Computed values

According to r2SCAN meta-GGA, ScPt₂Ga₇ intermetallic (I4/mmm) has a formation energy from the elements of -0.61 eV per atom.
At the r2SCAN+rVV10 level, CsKCd2As2 (P4mm) shows a formation energy from the elements of -0.55 eV per atom.